Simulation summary

* AgMn2AsTe4 (I-42m): PBEsol (remark: not the ground state) volume 30.6 Å³ per atom
* Zr2TiAl3 (P6_3/mmc, no. 194), (10-10)-oriented surface, 9.3 Å thick: HSE03 (remark: doubtful: it includes the strain energy of another functional's geometry) surface energy 1.73 J/m²
* NiCr2TiO6 (R3, no. 146): PBEsol+DMFT largest lasting moment of a d shell in the paramagnet 2.910 μB, largest instantaneous moment of a d shell 3.056 μB
* Sr3In7Ga4 (P-1), neutral Sr-on-In antisite (5-fold site), 28-atom cell, from the pure elements: r²SCAN (remark: doubtful: a reported test of magnetic order or of stability may not show what is said of it) formation energy 0.23 eV
* AcCuTeO6 (P312), (11-20) surface, 5.2 Å film: r²SCAN mean distance to the nearest neighbour 1.876 Å, distance between the film's outermost nuclei 4.641 Å, shortest distance between two atoms 1.760 Å
* SrCa2Zn3 (P4/mmm, no. 123): r²SCAN density of states within about 0.2 eV of the Fermi level 0.685 states/eV per atom
* lead zirconate (P2_1/c, no. 14), (010)-oriented surface, 11.1 Å thick: r2SCAN+rVV10 calculated smallest direct gap 3.246 eV
* CaRu4Sn6 (I-42m), (001) surface, 14.7 Å film: LDA work function 4.62 eV
* Fe13Si3 (Pm-3m, no. 221): WC density of states within about 0.4 eV of the Fermi level 0.943 states/eV per atom, spin polarisation near the Fermi level 21.38 %, largest spin moment on one atom 2.342 μB
* NaAlSe2 (C2/c, no. 15), (010)-oriented surface, 8.8 Å thick: PBEsol surface energy 0.15 J/m²
* Y2GaSi2 (Immm, no. 71), (100)-oriented surface, 4.0 Å thick: SCAN+rVV10 density of states within about 0.2 eV of the Fermi level 0.548 states/eV per atom
* ordered In0.25Al0.75As0.25Sb0.75 (Pm, no. 6): SCAN+rVV10 calculated band gap 0.39 eV